DFT results

compound  space group  system  theory  remark  result
α-cristobalite SiO2(101) with 2.4 OSiMe3 and 2.4 OH per nm²  -  N atom (in NH; bonded to H, and to C and Si of the surface; accepting an H bond from O, donating an H bond to O) of reacted NH (turned into CH4N (with CH3 from the slab, on Si)), coverage 0.61 per nm²  HSE06 ΔSCF on r2SCAN+rVV10 geometries  not checked against measurements; one of several forms of this termination; other products may be lower  N 1s BE shift from N with 3 bonded H neighbors in NH3 vapor -1.96 eV
monoclinic HfO2  P21/c  Sr on Hf's site next to Ti on Hf's site, charge -1, spin 1/2, about C1 symmetry, nucleus: Ti with 6 O at 1.84 to 2.17 Å, part of the defect, 2.85 Å from the atom with the most spin  DD-PBE0 on HSE06 geometries  this charge is never the stable one  integrated spin magnetization in the atom's Voronoi volume -0.017 electrons
In-Ga-Zn oxide (amorphous, 1:3:2 metal atomic ratio)  -  Ga atom (bonded to 4 O; 3.33 Å from the defect) at an O vacancy holding one H (charge -1; as H on metal; the missing O was bonded to 2 Ga and 1 Zn; nearest metals Ga at 1.5 Å, Ga at 1.7 Å, Zn at 2.3 Å, Ga at 3.2 Å and Ga at 3.3 Å)  LAK on r2SCAN geometries  such values missed their lab check; a learned potential made the glass; metals trap two of the electrons, and in HSE06 such forms are almost never as stable as charge +1  ⁷¹Ga quadrupolar coupling constant C_Q -7.6 MHz
amorphous InGaO_x (In/Ga = 1/1)  -  O atom (bonded to 2 In and 1 Ga at 1.88 to 2.15 Å), defect-free quenched configuration #6  HSE06 on r2SCAN geometries  such values missed their lab check; a learned potential made the glass  ¹⁷O quadrupole coupling C_Q (eQV_zz/h) 4.74 MHz
cobalt metal  Fm-3m  Ti-Ti pair (Ti on Co's site), 108-atom host supercell  PBEsol on rescaled r2SCAN geometries  not checked against measurements; only an order of magnitude, with no vibrational entropy  equilibrium log₁₀[c_pair/(c1 c2)] in dilute solution at 100 °C (c1 and c2 for unpaired atoms, all concentrations per host atom) 1.3; equilibrium log₁₀[c_pair/(c1 c2)] in dilute solution at 400 °C (c1 and c2 for unpaired atoms, all concentrations per host atom) 1.1
Hf0.5Zr0.5O2 (Pca2₁) doped with Ti at 12.5% of the cation sublattice  -  0% biaxial strain relative to the polar phase's (001) plane, lowest-energy orientation for this phase, one Hf14Zr14Ti4O64 SQS cell  r2SCAN+rVV10  -  Ti effective coordination number 6.0; mean Ti bond length 2.011 angstrom; Hf effective coordination number 6.7; mean Hf bond length 2.126 angstrom; Zr effective coordination number 6.7; mean Zr bond length 2.140 angstrom
monoclinic zirconium oxide  P2_1/c  Ca-Cl pair (Ca_Zr–Cl_O), charge -2, spin 1/2, on the O site with 3 Zr at a mean 2.09 Å, about C1 symmetry, nucleus: O with 4 Zr at 2.12 to 2.37 Å, 2.13 Å from the atom with the most spin  r2SCAN on HSE06 geometries  -  ¹⁷O CQ 0.27 MHz; integrated spin magnetization in the atom's Voronoi volume 0.065 electrons
the reaction CH3OH* → CH3* + OH* on Mo(110) precovered with 1.1 PhMe per nm²  -  1.75 nm² cell  RPBE//rev-vdW-DF2  -  activation energy from the adsorbed reactant 0.97 eV; reverse reaction barrier with respect to separately adsorbed products 2.55 eV
CH3CH2I(ads) → CH3CHI(ads) + H(ads) on Rh(111) at a F precoverage of 9.9 nm⁻²  -  periodic surface cell of 1.01 square nanometres  RPBE//rev-vdW-DF2  any barrier to entering the layer is left out  apparent activation barrier, referenced to the gas-phase reactant 0.73 eV
amorphous InGaZnO4 with 6.9 OH/nm²  -  band of the rock of CH3 bonded to Al (the lower in wavenumber of 2 such; 2 modes per cell) at the reacting site after the step O-H* + AlMe3 → O-AlMe2* + CH4, slab model with a cell area of 1.2 nm²  GGA-PBEsol  not checked against measurements; one small patch, and a learned potential made the glass; the product may have lower forms; rough, from few k-points  infrared intensity per cell, sum of the two in-plane polarizations 7.5 km/mol
shorted KNbO3-based FeCAP (P4mm phase, (001) orientation) with Rh(001) electrodes  -  film of 16 cation planes, NbO2 (bottom) and KO (top) terminations, fcc Rh electrodes coherently strained to the film, sharp interfaces, monodomain, spontaneously switched from P down to P up  spin-polarized r2SCAN+rVV10 on geometries relaxed without spin  the same calculation in HSE06 missed its lab check; a band edge is near the Fermi level in r2SCAN+rVV10, so carriers may spill into the film  electron barrier height for polarization directed away from the interface 0.21 eV; φBn at the interface where P points from the film into the electrode 0.09 eV; hole Schottky barrier height with polarization pointing away from the interface 1.78 eV; hole barrier Φh at the interface with positive bound polarization charge 1.89 eV
4H-SiC  P63mc  Ir on C's site, 4H polytype, quasi-cubic (k) C site, charge -1, Ir relaxed off the site  PBEsol (partly with r2SCAN force constants) + T-matrix  not checked against measurements; the defect's scattering is probably a little low; a charged defect's resonance can depend on the cell's size; from a small supercell, whose images affect the defect strongly  first (lowest) phonon-scattering resonance frequency, from phase shifts, whether sharp or broad 3.3 THz
niobium trialuminide  I4/mmm  Cl interstitial defect (Cl_i), another low-energy site, Cl with 3 Al and 2 Nb neighbors, 1.35 Å from the nearest ideal Al lattice position  PBEsol on rescaled r2SCAN geometries  not checked against measurements  energy relative to the most stable r2SCAN site (Cl with 5 Al and 1 Nb neighbors) excluding zero-point energy 0.05 eV
reaction Co(acac)2* → Co(acac)* + acac* on Co/Si-terminated CoSi(100) precovered with 1.9 acac per nm²  -  1.56 nm² cell, acac: acetylacetonate  r2SCAN+rVV10//rev-vdW-DF2  the same calculation in rev-vdW-DF2 missed its lab check on clean surfaces' barriers; the energy of spin polarization is rev-vdW-DF2's; a lower path may have been missed; only an estimate, as no saddle converged; the slab's lower magnetic state isn't used; may be off by tenths of an eV, from the treatment of spin; may be bound too weakly, as this method favours another spin  activation energy from the adsorbed reactant 2.74 eV
substitutional C on an O site near the amorphous HfO2/amorphous InGaZn4O7 interface  -  distance from interface 1 into the amorphous InGaZn4O7: 3.7 Å  r²SCAN  one site in one model; one charge is only metastable; the glass itself may hold the carrier; a nearby site is lower; a lower state of another sort isn't counted; includes a wider rearrangement of the stack; an unsure charge correction; the same calculation in HSE06 missed its lab check  Fermi level above the amorphous InGaZn4O7 VBM at which charge states +6 and +4 have equal formation energy -0.60 eV
Ir(111) surface with a 1/4 ML (2×2) oxygen overlayer in fcc hollow sites  -  Si atom (bonded to 3 H and N) of intact adsorbed SiH3(NMe2), adsorbed at a surface density of 0.98 × 10¹⁴ per cm²  PBEsol ΔSCF on r2SCAN+rVV10 geometries  not checked against measurements; at best metastable, as a reacted form is lower  core-level Si 2p3/2 binding-energy shift (relative to Si bonded to 3 H and N in gaseous SiH3(NMe2), after adding the adsorbate-free surface's work function) -0.38 eV
TiB2  P6/mmm  N migration by the interstitial mechanism  RPBE on rescaled r2SCAN geometries  not checked against measurements; one hop wasn't confirmed by a DFT saddle, so a barrier may be higher; reaching this path from the most stable site may cost more  diffusion barrier in the (001) plane without zero-point correction 0.34 eV; energy barrier to diffusion parallel to the (001) plane with zero-point vibrational energy from r2SCAN 0.31 eV
theta-aluminium oxide  -  Si-Si pair (Si_Al–Si_Al), charge -1, spin 1/2, on the Al site with 4 O at a mean 1.77 Å and the Al site with 6 O at a mean 1.93 Å, about Cs symmetry, nucleus: Al with 6 O at 1.82 to 2.05 Å, 4.78 Å from the atom with the most spin  PBEsol on HSE06 geometries  this charge is never the stable one; the isotropic part lacks core polarization  isotropic hyperfine parameter a for ²⁷Al 43.9 MHz; axial part b of the aluminum-27 hyperfine interaction (A∥ = A_iso + 2b) 1.77 MHz
reactant complex of the gas-phase protolysis SiH(N(CH3)2)3 + HCOOH → Si(N(CH3)2)3(OCHO) + H2  -  multiplicity = 1  ωB97X-D3(BJ)  -  H–H distance (bond formed in the reaction) 3.04 angstrom; MBO(H–H) for the bond made in the reaction 0.00
CH3CHOH adsorbed on Ru(0001) precovered with 1.9 (MeCp) per nm²  -  1.59 nm² cell  rev-vdW-DF2  -  O–H bond length in the adsorbate 0.99 angstrom
amorphous In-Zn oxide (In:Zn = 1:5)  -  Zn atom (bonded to 4 O; 3.86 Å from the defect) at an O vacancy holding one H (charge +1; as H on metal; the missing O was bonded to 4 Zn; nearest metals Zn at 1.9 Å, Zn at 1.9 Å, Zn at 2.1 Å, Zn at 2.6 Å and Zn at 3.2 Å)  HSE06 on r2SCAN geometries  such values missed their lab check; a learned potential made the glass  ⁶⁷Zn quadrupole coupling constant (C_Q) -25.6 MHz
model 2 of the amorphous SiO2/amorphous InGaZnO4 heterostructure  -  O vacancy with added N (charge -1; 1.7 Å into the amorphous SiO2 from the interface; nearest its centre are N at 0.0 Å, Si at 1.7 Å and Si at 1.7 Å) in a stack  PBEsol on HSE06 geometries  atoms' shifts narrowly missed their lab check; one small model of the interface  Si 2p ΔBE due to the defect (initial state, single atom, r = 3.4 Å from the defect centre) -0.14 eV; Si 2p ΔBE due to the defect (initial state, single atom, r = 3.7 Å from the defect centre) -0.07 eV; Si 2p ΔBE due to the defect (initial state, single atom, r = 4.0 Å from the defect centre) -0.12 eV
excess Ir atom in non-crystalline La2Hf2O7  -  charge +1 e, most stable site in each amorphous cell, cell-averaged  r²SCAN  a learned potential made the glass  Bader effective charge of Ir, positive for electron loss 0.41 e; net magnetic moment (spin) 0.0 Bohr magnetons
tetragonal strontium titanium oxide  I4/mcm  Ti-site Pt (Pt_Ti), spin state with total moment 0 μB for defect charge 0 and 1 μB for defect charge -1  r2SCAN + one-dimensional multiphonon theory with HSE06 coupling  one charge would lose its carrier to a band; depends on the cell's size; may include a distortion of the host itself; from an extrapolated curve; such values missed their lab check badly, and real capture can be far faster  σn (direct multiphonon, 300 K, q = 0) 6.8e-24 cm²
pristine Cu2O(111)  -  surface Cu atom (bonded to O, and to C of the adsorbate; 0.6 Å below the adsorbate-free surface's top heavy atom) beside reacted Hf(MeCp)2Me(OMe) (split into C13H17HfO (on O) and CH3 (on Cu)), adsorbed at a surface density of 0.81 × 10¹⁴ per cm²  HSE06 ΔSCF on r2SCAN+rVV10 geometries  its lab check passed, but had no case like this; another termination may be more stable; the surface is metastable, as it has a lower form; includes a rearrangement of the slab; its calibration, in a metal, may not carry over; other products may be lower; less sure for a transition metal in a compound  Cu 2p3/2 core-level binding energy (CLBE, from the surface's pre-adsorption vacuum level, aligned to one measured peak) 937.43 eV
clean, 2×1-reconstructed (001) face of silicon  -  band of the Ge-N stretch of NH2 bonded to Ge (mixed with the wag of NH2 bonded to Ge; one mode per cell) at the reacting site after the step NH3(g) → NH2* + H* (at neighbouring atoms of two dimers in one row (bare Ge and bare Ge)), slab model with a cell area of 2.4 nm²  rev-vdW-DF2  not checked against measurements; the product may have lower forms  IR intensity per cell from the dynamic dipole normal to the surface 41 km/mol
O on C's site near the interface of SiO2 on the polar faces of 4H-SiC  -  6.2 Å into the 4H-SiC from interface 2, the C face, (000-1), of 4H-SiC against SiO2, at a site bonded to 4 Si  r²SCAN  one site in one model; shallow levels aren't counted  stable charge state at the VBM of 4H-SiC 2 e; equilibrium defect charge with EF aligned to the bottom of the conduction band of 4H-SiC 0.00 e
reaction Ti(NH2)Cp2* → TiCp2(NH)* + H* on N/Ti-terminated TiN(100)  -  -  RPBE//rev-vdW-DF2  -  activation energy from the adsorbed reactant 1.07 eV
initially bare Ag(111), after adsorbing 27.8 O per nm²  -  reaction H2O(g) → O(surface) + H2(g), 0.86 nm² cell  rev-vdW-DF2//r2SCAN+rVV10  r2SCAN+rVV10 missed its lab check; a rebuilt layer, which a real surface needn't reach; the slab may be too thin  ΔEr averaged over coverage from 0 to this value 2.11 eV
rhombohedral lanthanum aluminum oxide  -  F-vacancy pair (F_O–v_Al), charge -2, atom: O with 1 Al at 1.81 Å and 4 La at 2.39 to 2.75 Å, 2.1 Å from the defect  r²SCAN  -  ground-state q_Bader(O) -1.45 e; defect-induced change in the Bader charge on oxygen 0.10 e
one carbon atom on suspended defect-free graphene  -  atom at the site where it lands  r2SCAN+rVV10  -  distance from the midplane of the sheet 1.53 angstrom; Bader net charge Q_C 0.01 e; μ_C (PAW sphere) 0.12 Bohr magnetons; shortest distance from the guest C to the sheet's C 1.53 Å; largest shift in position of a sheet atom 0.47 angstrom; net spin moment 0.00 Bohr magnetons
the reaction SiI2N(CH3)2* → N(CH3)2* + SiI2* on Si/Ti-terminated C54-TiSi2(131) (axes a < b < c)  -  -  optB88-vdW//rev-vdW-DF2  the same calculation in rev-vdW-DF2 missed its lab check; an adsorbate has partly split; further bonds break past the saddle  activation energy from the adsorbed reactant 0.65 eV